First-principles data

diamond cubic silicon [No. 227], substitutional As dopant complexed with a Cl interstitial defect (As_Si–Cl_i), global-minimum configuration found for each charge state by DD-r2SCAN (remark: the pair may not be bound) => transition level above valence band (+2/0) 0.42 eV, pressure coefficient of the transition level's height above the valence band (+2/0) -6 meV/GPa, pressure coefficient of the transition level's depth below the conduction band (+2/0) -11 meV/GPa
baddeleyite-type hafnia, Nb atom occupying a Hf lattice site complexed with an O vacancy (Nb_Hf–V_O), oxygen site having 3 hafnium neighbours, mean distance 2.08 Å, excess of spin-up over spin-down worth 1 μB at charge +2 and 0 μB at charge +1 by HSE06 => transition level above valence band (+2/+1) 3.53 eV, transition level below conduction band (+2/+1) 2.19 eV
rhombohedral yttrium oxyfluoride, As atom occupying a F lattice site (As_F) by r2SCAN with HSE06 band edges (remark: an unsure finite-size correction; the host's gap may be too narrow) => transition level above valence band (+4/+2) 2.69 eV, transition level below conduction band (+4/+2) 3.95 eV
2H-tungsten diselenide, Ru interstitial defect (Ru_i) by G₀W₀@r2SCAN + r2SCAN+rVV10 relaxation energies (remark: a lower state may be missing; less sure for a partly filled d or f shell; a charge may not be stable; not converged with the cell's size; not checked against measurements) => transition level above valence band (-1/-2) 1.32 eV
zinc-blende boron phosphide [No. 216], Fe atom occupying a B lattice site (Fe_B) by r2SCAN with HSE06 band edges (remark: less sure for a partly filled d or f shell; this method missed its lab check) => transition level above valence band (+1/0) 0.85 eV, transition level below conduction band (+1/0) 1.12 eV, transition level above valence band (0/-1) 1.77 eV, transition level below conduction band (0/-1) 0.19 eV
3C-silicon carbide [No. 216], Sr atom occupying a C lattice site (Sr_C) by HSE06 (remark: a charge may not be stable) => transition level above valence band (+4/+3) 0.84 eV, transition level below conduction band (+4/+3) 1.39 eV
alpha-Si3N4 [P31c], S on N's site, on the 6c site with 3 Si neighbours at a mean 1.73 Å by DD-RSH-CAM (remark: this method missed its lab check) => transition level above valence band (+1/-1) 4.89 eV, transition level below conduction band (+1/-1) 2.36 eV, transition level above valence band (-1/-3) 6.05 eV, transition level below conduction band (-1/-3) 1.20 eV
indium vacancy in free-standing single-layer InSe by rev-vdW-DF2 (remark: such values missed their lab check) => transition level above valence band (+1/-1) 0.49 eV, transition level below conduction band (+1/-1) 0.98 eV, transition level relative to the vacuum level (+1/-1) -5.67 eV
diamond-cubic Ge [Fd-3m], Bi on Ge's site next to a vacancy of Ge, net spin 1 μB at charge 0 and 2 μB at charge -1 by HISS (remark: the spin is unsure; this method missed its lab check) => transition level above valence band (0/-1) 0.34 eV, transition level below conduction band (0/-1) 0.72 eV
nitrogen substituting for oxygen in amorphous InGaZnO4, O site originally coordinated by two Ga (1.88, 1.96 Å), one Zn (2.08 Å) and one In (2.28 Å) by HSE06 (remark: a learned potential made the glass; not checked against measurements, and a related check on crystals missed; one site in one model) => transition level above valence band (+1/-1) 1.90 eV
copper(I) oxide [No. 224], Ti interstitial defect (Ti_i) by G₀W₀@r2SCAN + r2SCAN relaxation energies (remark: a lower state may be missing; spin-orbit coupling matters here, and is left out; less sure for a partly filled d or f shell; a charge may not be stable; an unsure finite-size correction; not converged with the cell's size; not checked against measurements) => transition level above valence band (+3/+2) -0.10 eV
Cu atom dissolved interstitially in amorphous Hf2Si2O5N2, mean of per-cell minimum-energy sites by r2SCAN (remark: not checked against measurements; a learned potential made the glass) => transition level above valence band (+2/+1) 0.57 eV, transition level above valence band (+1/-1) 2.39 eV